First-principles data

Q: What does r2SCAN meta-GGA give for the (11-23) surface of Cu6Ge (R-3m)?
A: The surface energy per unit area is 1.5 J m⁻².

Q: What does r2SCAN, with faces that a learned potential relaxed and DFT didn't give for TiVO4 (P42/m)?
A: The E$_{form}$ of a 5 nm particle from MLFF-relaxed slabs not re-relaxed in DFT is -2.837 eV atom⁻¹.